Calculated properties

crystal & space group & case & method & remark & result \\
\hline
rhombohedral Cu5Co2 & R-3m & - & r²SCAN & - & volume 11.2 Å³ per atom \\
orthorhombic Ga3IrLa & Fmm2 & - & SCAN & - & density of states within about 0.4 eV of the Fermi level 0.526 states/eV per atom \\
thortveitite-type Sc2Ge2O7 & C2/m & V substituting for Ge, 25% V & optB88-vdW & - & net spin moment of the cell 1 μB; largest spin moment on one atom 0.888 μB \\
tetragonal Ni2HfSi2 & P4/nmm & - & LDA & doubtful: it includes the strain energy of another functional's geometry & formation energy -0.84 eV per atom \\
tetragonal Ni5Sc4Sr & P4/mmm & (110) surface plane, 6.8 Å thin film & r²SCAN & - & work function 3.17 eV \\
hexagonal Al2Pd4YCa & P-6m2 & tantalum atom occupying an yttrium lattice site, 1 of 4 replaced & AM05 & doubtful: it includes the strain energy of another functional's geometry & substitution energy 2.25 eV \\
monoclinic Mg2SeS5 & C2/c & - & r²SCAN & - & density 2.895 g/cm³; mean distance to the nearest neighbour 2.338 Å; lattice constant a 12.12 Å; lattice constant b 6.460 Å; lattice constant c 8.662 Å; β of the conventional cell 103.1 ° \\
hexagonal RuTi5 & P6_3/mmc & - & r2SCAN-L & - & calculated band gap 0.00 eV \\